Calculated properties

Calculations on trigonal CHfTa (P3m1, no. 156) with r²SCAN (remark: the magnetic order is undecided) yield a max. atomic moment of 0.06 Bohr magnetons, a volume magnetization μ0M of 0.09 T and a magnitude of the spin polarisation P at the Fermi energy of 26 %.
With r²SCAN, we obtain for the (10-17) rhombohedral Ga2N2Zr3 surface (R-3m, no. 166) an E_surf of 1.02 J/m^2.
Calculations on orthorhombic Se3TeW2 (Cmce, no. 64) with HSE06 yield a calculated VBM–CBM gap of 1.45 eV.
Calculations on trigonal AuO14Re2SbZn2 (P-31c, no. 163) with r2SCAN+rVV10 yield a modulus of elasticity in shear of 32 GPa and an E-modulus of 80 GPa.
Calculations on tetragonal CsPt2Si2 (I4/mmm, no. 139) with r²SCAN yield a net spin moment of 0.00 μB/atom.
With r²SCAN, we obtain for Fe2PN3 (Cmc21) a heat of formation of -0.30 eV per atom.
With r²SCAN, we obtain for triclinic Cs3Ni2Se4 (P-1, no. 2) (remark: the magnetic order is undecided) a max. atomic moment of 0.45 Bohr magnetons, a volume magnetization μ0M of 0.00 T and an E(lowest non-FM order) − E(FM) of -0.3 meV per magnetic atom.
With HSE06, we obtain for triclinic CaIn15O48SiY15 (P1, no. 1) a crystallographic density Dx of 6.36 g/cm3 and an energy above the lowest-energy combination of other phases of 79 meV/atom.
With r2SCAN+rVV10, we obtain for KBa4Sr3Bi3Te3 (P21/m) a crystallographic density Dx of 5.22 g/cm3, an energy above the lowest-energy combination of other phases of 81 meV/atom and a cohesive energy Ec of 3.64 eV per atom.
Calculations on Y2C2Te (Pnma) with r2SCAN+rVV10 yield a crystallographic density Dx of 5.49 g/cm3, an energy above the lowest-energy combination of other phases of 17 meV/atom, a cohesive energy Ec of 6.28 eV per atom and an electronic density of states at the Fermi level N(EF) of 0.11 per eV per atom.
Calculations on the (112) tetragonal GeNiPt surface (P4/nmm, no. 129) (no spin) with r²SCAN yield an E_surf of 1.44 J/m^2.
Calculations on trigonal AsIn6P5 (P3m1, no. 156) with r2SCAN+rVV10 yield a modulus of elasticity in shear of 32 GPa and an E-modulus of 84 GPa.
Calculations on monoclinic As3Ga3HgSe2Zn (Cm, no. 8) with r²SCAN yield a heat of formation of -0.48 eV per atom.
With r²SCAN, we obtain for the (110) surface of YRh2 (Fd-3m) a workfunction of 3.93 eV.
With PBE0, we obtain for monoclinic Ca24Mg7O32Pd (C2/m, no. 12) a heat of formation of -2.81 eV per atom.
Calculations on cubic Al6As4CdSe4 (F-43m, no. 216) with r2SCAN+rVV10 yield a volume of 24.2 Å³ per atom.